Computed values

We ran DFT (LDA) on an Al dopant on a Ga site (AlGa) in CoGaSn (space group F$\bar{4}$3m) (1/8 substitution) (remark: doubtful: it includes the strain energy of another functional's geometry) and found that its substitution energy E$_{sub}$ is -0.3 eV.

We ran PET-MAD-S 1.6 (machine-learned potential) on As substituting for Ge (site 4 of 12) in Ge3Si (space group R3m) (1 in 36) and found that its substitution energy E$_{sub}$ is 0.4 eV.

We ran DFT-r2SCAN on a Mg dopant on a Li site (MgLi) in ordered K$_{2.5}$Li$_{0.5}$Sb (space group R$\bar{3}$m) (1/4 substitution) (remark: doubtful) and found that its substitution energy E$_{sub}$ is 1.1 eV.

We ran DFT-HSE06 on Cd substituting for Ag (site 1 of 2) in Ba2Ag (space group P31m) (1 in 9) and found that its substitution energy E$_{sub}$ is -0.2 eV.